Computed values

Formula  Symmetry  Method  Formation energy [eV atom⁻¹]
tetragonal TiNbN2  I41/amd, No. 141  PBEsol  -1.6